* SiO2 on Si(001) (model 2), Si dangling bond (backed by three Si, a centre of the Pb family) near the interface, 1.1 Å into the Si from interface 1, total charge +1, reaction: Si-H → bare Si + H in a nearby bond: HSE06 + transition-state theory with a kT/h prefactor (remark: one path at one site in one model; this method missed its lab check) base-10 logarithm of the reverse rate constant (s⁻¹) including zero-point energy at 125 °C 4.5, base-10 logarithm of the reverse rate constant (s⁻¹) including zero-point energy at 400 °C 8.2